crystal & space group & system & functional & remark & result \\
\hline
the aqueous cleavage of the Al-O bond of Al(OH)2(H2O)-OSi(OH)3 (a cluster model of a silicate of Al) by H3PO4 & - & 3 further explicit waters, etchant at 1 mol/L, a path on which the metal first binds the new group & LC-ωPBE-D3(BJ)/SMD//B3LYP-D4 & this method missed its lab check; includes the metal's uptake of water; the metal may hold too few waters; forms with a further bridge, which can be much lower, were left out & ΔG(separated reactants → reactant complex) at 25 °C -20.8 kJ mol⁻¹; ΔG for forming the first intermediate, with the bond unbroken and a new non-water ligand on the metal, from the separate reactants at 25 °C -14.6 kJ mol⁻¹; relative free energy of the bond-intact second intermediate bearing a new non-aqua ligand on the metal (25 °C, sum of isolated reactants set to zero) -53.2 kJ mol⁻¹; TS3 Gibbs energy vs. free reactants (2 H transfers, 25 °C) -22.0 kJ mol⁻¹ \\
tetragonal rutile stannic oxide & - & substitutional rhenium impurity at the tin site, lowest-energy configuration for each charge state & HSE06 & the supercell may bias an open shell's anisotropy; not checked against measurements & formation energy change ΔE$_{form}$ of the defect in charge state 0 for a -1.5% hydrostatic change in cell volume -39 meV; formation energy change ΔE$_{form}$ of the defect in charge state 0 for a +1.5% hydrostatic change in cell volume 39 meV; formation enthalpy change of the defect in charge state 0 with -2% equibiaxial strain in the (001) plane -80 meV; formation enthalpy change of the defect in charge state 0 with +2% equibiaxial strain in the (001) plane 85 meV; strain-induced shift in formation energy for charge state q = 0, uniaxial stress along [100], ε = -1% -9 meV; strain-induced shift in formation energy for charge state q = 0, uniaxial stress along [100], ε = +1% 8 meV \\
TaN & #187 & Bi diffusion by exchange with a vacancy, substituting for N, as a complex with a vacant N site & PBEsol on r2SCAN geometries & the same calculation in r2SCAN missed its lab check; a structure wasn't relaxed in its final electronic state & activation energy of diffusion at a fixed vacancy concentration 3.73 eV \\
wurtzite AlN & P63mc & Ge on Al's site next to interstitial N, charge +1, spin 1/2, about Cs symmetry, nucleus: N with 1 Ge at 1.84 Å and 3 Al at 1.89 to 1.94 Å, 2.82 Å from the atom with the most spin, mean of 2 alike & r2SCAN on HSE06 geometries & in a test radical the isotropic part was over 25% off the all-electron value & a$_{iso}$(¹⁴N) 3.13 MHz; dipolar hyperfine coupling T of ¹⁴N (A∥ = A$_{iso}$ + 2T) 0.98 MHz \\
diffusion of the Si self-interstitial along the coincidence interface of tetragonal MoSi2(110) with TiN(001) & - & 6:12 lattice match, 1.7° rotation, strains of 2.7% and -3.8% in TiN & r²SCAN & this method missed its lab check; an idealized interface & E$_{segr}$ vs the same defect in bulk MoSi$_2$ (<0 = bound) -3.69 eV \\
a-In-Ga-O (cation ratio In:Ga = 1:2) & - & O atom (bonded to 3 Ga at 1.85 to 2.33 Å), quenched, defect-free, sample ID 4 & r²SCAN & such values missed their lab check; a learned potential made the glass & ¹⁷O C_Q 4.08 MHz; EFG tensor asymmetry 0.50 \\
(Ca, Zr)-codoped w-GaN with Ca on 16.7% and Zr on 16.7% of cation sites & - & single-domain (0001) epitaxial film, -2% biaxial strain, alloy modeled by one Ga$_{32}$Ca$_8$Zr$_8$N$_{48}$ SQS & PBEsol & the same calculation in r2SCAN+rVV10 missed its lab check & substrate-clamped piezoelectric constant d$_{33}$,f in the out-of-plane direction 3.63 pm/V \\
Zn$_4$SeS$_3$ & #215 & substitutional Ge on the S site (Ge$_{S}$), atomically ordered alloy, growth limit most favourable to defect formation, germanium and sulfur chemical potentials of 0 and -1.97 eV, respectively, measured from the elements & r2SCAN with HSE06 band edges & an unsure finite-size correction; not checked against measurements & formation energy (charge +4, Fermi level at VBM) 0.27 eV \\
hydroxylated monoclinic HfO$_2$($\bar{1}$11) with terminal and bridging OH densities of 2.3 and 2.3 nm⁻² respectively & - & band of the bend of NH bonded to C and Hf (mixed with the symmetric Hf-O stretch of OH bonded to two Hf; skeletal bend at OH bonded to two Hf; the lower in wavenumber of 2 such; one mode per cell) at the reacting site after the step OH* + aniline → NHPh* + H2O, A$_{cell}$ = 1.3 nm² & r2SCAN+rVV10 & the product may have lower forms; less sure, as it couples to atoms that were held & participation of the named motion in the band 42 % \\
FeSi-type RuSi & - & Pt at an interstitial site (Pt$_{i}$) & r²SCAN & - & Q$_{Bader}$(Pt), q = +1 -2.17 e; Q$_{Bader}$(Pt), q = -1 -2.26 e; Q$_{Bader}$(Pt), q = -2 -2.33 e \\
bare α-Al2O3(1-102) & - & ordered monolayer of the amine C10H6F17N (R-NH2 → RNH2*, R = 1H,1H,2H,2H-perfluorodecyl), 2.05 molecules per nm², 1 per cell & optB88-vdW on rev-vdW-DF2 geometries & this kind of calculation missed its lab check; such changes were mostly too negative & work function shift ΔΦ on coating (vacuum-level step, excluding band bending) -0.74 eV \\
bare Ta(110) & - & reaction Cl* + SiMe3* → SiMe3Cl (ligand's removal by a reducing agent's fragment; following SiMe3Cl → SiMe3* + Cl*; the grafted Si is bonded to three Ta of the surface), 1.23 nm² cell & r2SCAN+rVV10 & not checked against measurements & energy barrier 2.34 eV; energy barrier of the reverse surface reaction, from adsorbed products 0.20 eV; E$_a$,overall incl. desorption (largest energy increase from any state to a later one) 3.05 eV \\
COOH adsorbed on Rh(111) precovered with 1.9 (EtCp) per nm² & - & 1.57 nm² cell & optB88-vdW//rev-vdW-DF2 & the same calculation in rev-vdW-DF2 missed its lab check on clean surfaces & formation energy relative to H$_2$O(g), CH$_4$(g) and H$_2$(g) 1.01 eV \\
pristine NiAl(110) & - & surface Ni atom (bonded to 6 Al and 3 Ni, and to W of the adsorbate; 0.2 Å below the adsorbate-free surface's top heavy atom) beside intact adsorbed WCl6, surface coverage 1.08 nm⁻² & r2SCAN ΔSCF on r2SCAN+rVV10 geometries & its lab check passed, but had no case like this; partly dissociated, with a bond stretched by over 18%; may be in another magnetic state; at best metastable, as a reacted form is lower & Ni 2p3/2 core-level binding energy relative to E$_F$ (calibrated against one experimental peak) 852.94 eV; binding energy offset of the nickel 2p3/2 photoemission peak from the substrate's own peak 0.07 eV; initial-state Ni 2p3/2 chemical shift referenced to the substrate signal 0.24 eV; core-hole screening contribution to the Ni 2p3/2 BE shift relative to the substrate signal -0.17 eV \\
ZrSi$_2$ & #63 & Fe diffusion by exchange with a vacancy, on Zr's site, paired with a Zr vacancy, axes c < a < b & PBEsol on r2SCAN geometries & the same calculation in r2SCAN missed its lab check; may not be converged with the cell's size & activation energy of diffusion at a fixed vacancy concentration 2.97 eV \\
zinc-blende AlP & - & substitutional Re on the Al site (Re$_{Al}$), under the most favourable growth conditions for the dopant, Δμ_Re = -0.13 eV and Δμ_Al = -0.83 eV relative to the elemental phases & r2SCAN with HSE06 band edges & not checked against measurements & defect formation enthalpy with the Fermi energy at midgap 2.72 eV \\